Calculated properties

crystal; symmetry; theory; electronic contribution to the dielectric constant from r2SCAN
AgSnF₅·H₂O; Pc, #7; DFT-r2SCAN; 2.36
BaTe2O7; P2/c; DFT-r2SCAN; 3.54